Task: estimate the r2SCAN result for La4NiRh intermetallic in P2_1/m.
Answer: elastic stiffness constant C44 15.0 GPa, elastic stiffness constant C55 19.2 GPa, elastic stiffness constant C66 1.9 GPa, elastic stiffness constant C15 -6.3 GPa, elastic stiffness constant C25 -1.1 GPa and elastic stiffness constant C35 -4.0 GPa

Q: What does r2SCAN give for scandium cobalt silicide (ScCoSi2) in Pnma?
A: The elastic stiffness constant C44 is 115 GPa, the elastic stiffness constant C55 is 84.4 GPa and the elastic stiffness constant C66 is 92.0 GPa.

Task: estimate the r²SCAN+U result for tantalum vanadium oxide (TaVO4) in C2/m.
Answer: elastic stiffness constant C46 -1.5 GPa

Task: estimate the r2SCAN result for calcium lanthanum tin oxide (CaLa2SnO6) in R-3.
Answer: elastic stiffness constant C11 223 GPa, elastic stiffness constant C12 97.9 GPa, elastic stiffness constant C13 51.4 GPa, elastic stiffness constant C33 173 GPa, elastic stiffness constant C44 47.7 GPa and elastic stiffness constant C14 -4.3 GPa

Task: estimate the r²SCAN+rVV10 result for H9Si3N in P-1.
Answer: elastic stiffness constant C11 22.3 GPa, elastic stiffness constant C12 6.1 GPa, elastic stiffness constant C13 -0.5 GPa, elastic stiffness constant C22 20.7 GPa, elastic stiffness constant C23 1.3 GPa and elastic stiffness constant C33 15.7 GPa

Task: estimate the r2SCAN result for barium arsenate chloride apatite.
Answer: elastic stiffness constant C11 91.5 GPa, elastic stiffness constant C12 33.9 GPa, elastic stiffness constant C13 45.1 GPa, elastic stiffness constant C33 123 GPa and elastic stiffness constant C44 29.7 GPa

Task: estimate the r²SCAN+rVV10 result for C13H8Cu2N3O4 in Cc.
Answer: elastic stiffness constant C44 26.5 GPa, elastic stiffness constant C55 9.9 GPa, elastic stiffness constant C66 10.3 GPa, elastic stiffness constant C15 7.4 GPa, elastic stiffness constant C25 17.5 GPa and elastic stiffness constant C35 11.8 GPa

Task: estimate the r2SCAN result for Zr2Mn3Al intermetallic in C2/m.
Answer: elastic stiffness constant C44 73.3 GPa, elastic stiffness constant C55 76.2 GPa, elastic stiffness constant C66 85.3 GPa, elastic stiffness constant C15 -6.2 GPa, elastic stiffness constant C25 3.8 GPa and elastic stiffness constant C35 4.0 GPa

Task: estimate the r2SCAN result for Cu7Ag intermetallic in Fmmm.
Answer: elastic stiffness constant C44 77.1 GPa, elastic stiffness constant C55 22.7 GPa and elastic stiffness constant C66 74.2 GPa

Task: estimate the r2SCAN result for Y6Ag2N in P21/c.
Answer: elastic stiffness constant C11 114 GPa, elastic stiffness constant C12 40.9 GPa, elastic stiffness constant C13 56.5 GPa, elastic stiffness constant C22 98.0 GPa, elastic stiffness constant C23 39.6 GPa and elastic stiffness constant C33 95.9 GPa

Task: estimate the r²SCAN+rVV10 result for SiAsS3 in C2/m.
Answer: elastic stiffness constant C46 6.5 GPa

Q: What does r²SCAN+rVV10 give for niobium iridium selenide (NbIrSe4) in Pmn2_1?
A: The elastic stiffness constant C11 is 161 GPa, the elastic stiffness constant C12 is 37.9 GPa, the elastic stiffness constant C13 is 19.3 GPa, the elastic stiffness constant C22 is 145 GPa, the elastic stiffness constant C23 is 16.3 GPa and the elastic stiffness constant C33 is 40.4 GPa.

Task: estimate the r²SCAN+rVV10 result for strontium calcium lanthanum telluride (Sr2Ca3LaTe6) in C2/m.
Answer: elastic stiffness constant C11 96.6 GPa, elastic stiffness constant C12 14.1 GPa, elastic stiffness constant C13 16.4 GPa, elastic stiffness constant C22 75.4 GPa, elastic stiffness constant C23 39.5 GPa and elastic stiffness constant C33 72.3 GPa

Task: estimate the r2SCAN result for niobium germanium carbide MAX phase.
Answer: elastic stiffness constant C11 305 GPa, elastic stiffness constant C12 143 GPa, elastic stiffness constant C13 162 GPa, elastic stiffness constant C33 311 GPa and elastic stiffness constant C44 176 GPa

Q: What does r2SCAN give for erbium nickel boride (ErNiB4) in I4/mmm?
A: The elastic stiffness constant C11 is 411 GPa, the elastic stiffness constant C12 is 114 GPa, the elastic stiffness constant C13 is 63.7 GPa, the elastic stiffness constant C33 is 505 GPa, the elastic stiffness constant C44 is 122 GPa and the elastic stiffness constant C66 is 142 GPa.

Q: What does r2SCAN give for CaVTeO6 in P-31c?
A: The elastic stiffness constant C11 is 246 GPa, the elastic stiffness constant C12 is 133 GPa, the elastic stiffness constant C13 is 56.6 GPa, the elastic stiffness constant C33 is 119 GPa, the elastic stiffness constant C44 is 43.9 GPa and the elastic stiffness constant C15 is 17.6 GPa.

Q: What does r²SCAN+rVV10 give for ordered Ba0.5Ca0.5Te2 in P4/nbm?
A: The elastic stiffness constant C11 is 61.3 GPa, the elastic stiffness constant C12 is 40.0 GPa, the elastic stiffness constant C13 is 19.1 GPa, the elastic stiffness constant C33 is 59.4 GPa, the elastic stiffness constant C44 is 21.6 GPa and the elastic stiffness constant C66 is 42.2 GPa.

Task: estimate the r²SCAN+rVV10 result for strontium lanthanum scandium selenide (Sr3La3ScSe8) in R-3m.
Answer: elastic stiffness constant C11 94.5 GPa, elastic stiffness constant C12 29.9 GPa, elastic stiffness constant C13 38.8 GPa, elastic stiffness constant C33 77.1 GPa, elastic stiffness constant C44 41.2 GPa and elastic stiffness constant C14 -16.3 GPa

Task: estimate the r2SCAN result for monoclinic hafnium(IV) oxide.
Answer: elastic stiffness constant C46 -10.8 GPa

Q: What does r2SCAN give for Ba3Pd2Ag in R-3c?
A: The elastic stiffness constant C11 is 48.4 GPa, the elastic stiffness constant C12 is 31.6 GPa, the elastic stiffness constant C13 is 21.2 GPa, the elastic stiffness constant C33 is 69.1 GPa, the elastic stiffness constant C44 is 11.6 GPa and the elastic stiffness constant C14 is -0.1 GPa.

Task: estimate the r²SCAN+rVV10 result for C18H16N2 in P-1.
Answer: elastic stiffness constant C45 0.4 GPa, elastic stiffness constant C46 -3.4 GPa and elastic stiffness constant C56 3.6 GPa

Q: What does r²SCAN+rVV10 give for barium magnesium arsenide (Ba3Mg2As4) in C2/m?
A: The elastic stiffness constant C46 is 5.1 GPa.

Task: estimate the r²SCAN+U result for Co3Mn3Nb2O16 in P1.
Answer: elastic stiffness constant C24 1.5 GPa, elastic stiffness constant C25 3.8 GPa, elastic stiffness constant C26 -5.6 GPa, elastic stiffness constant C34 0.5 GPa, elastic stiffness constant C35 1.3 GPa and elastic stiffness constant C36 1.6 GPa

Task: estimate the r2SCAN result for Ca2Mg3Cu2 intermetallic in C2/m.
Answer: elastic stiffness constant C11 60.2 GPa, elastic stiffness constant C12 32.3 GPa, elastic stiffness constant C13 22.1 GPa, elastic stiffness constant C22 63.4 GPa, elastic stiffness constant C23 39.3 GPa and elastic stiffness constant C33 68.3 GPa

Q: What does r²SCAN+rVV10 give for C6H14O6 in P21?
A: The elastic stiffness constant C44 is 8.9 GPa, the elastic stiffness constant C55 is 3.8 GPa, the elastic stiffness constant C66 is 13.7 GPa, the elastic stiffness constant C15 is 1.8 GPa, the elastic stiffness constant C25 is 0.8 GPa and the elastic stiffness constant C35 is 0.3 GPa.

Task: estimate the r²SCAN+rVV10 result for vanadium tungsten selenide (V2WSe6) in C2/m.
Answer: elastic stiffness constant C44 36.8 GPa, elastic stiffness constant C55 30.5 GPa, elastic stiffness constant C66 26.5 GPa, elastic stiffness constant C15 11.5 GPa, elastic stiffness constant C25 -0.6 GPa and elastic stiffness constant C35 23.3 GPa

Task: estimate the r2SCAN result for LaMg4Pd2 intermetallic in P4_2/mnm.
Answer: elastic stiffness constant C11 89.0 GPa, elastic stiffness constant C12 46.0 GPa, elastic stiffness constant C13 51.5 GPa, elastic stiffness constant C33 85.4 GPa, elastic stiffness constant C44 32.5 GPa and elastic stiffness constant C66 24.7 GPa

Q: What does r2SCAN give for barium niobium oxide (Ba3Nb4O12) in Im-3m?
A: The elastic stiffness constant C11 is 380 GPa, the elastic stiffness constant C12 is 98.6 GPa and the elastic stiffness constant C44 is 99.7 GPa.

Q: What does r2SCAN give for RbCuCl3 (rubidium copper trichloride) in C2/c?
A: The elastic stiffness constant C44 is 3.1 GPa, the elastic stiffness constant C55 is 6.9 GPa, the elastic stiffness constant C66 is 9.2 GPa, the elastic stiffness constant C15 is -0.4 GPa, the elastic stiffness constant C25 is 1.5 GPa and the elastic stiffness constant C35 is 4.8 GPa.

Task: estimate the r2SCAN result for ScZr5Al3 intermetallic in P6_3/mcm.
Answer: elastic stiffness constant C11 181 GPa, elastic stiffness constant C12 85.3 GPa, elastic stiffness constant C13 44.8 GPa, elastic stiffness constant C33 200 GPa and elastic stiffness constant C44 60.1 GPa

Q: What does r²SCAN+U give for CsCoCl3·2H2O in Pcca?
A: The elastic stiffness constant C44 is 5.2 GPa, the elastic stiffness constant C55 is 9.4 GPa and the elastic stiffness constant C66 is 7.4 GPa.

Task: estimate the r2SCAN result for tin tantalum sulfide (SnTaS2) in P6_3/mmc.
Answer: elastic stiffness constant C11 169 GPa, elastic stiffness constant C12 53.8 GPa, elastic stiffness constant C13 20.1 GPa, elastic stiffness constant C33 189 GPa and elastic stiffness constant C44 11.2 GPa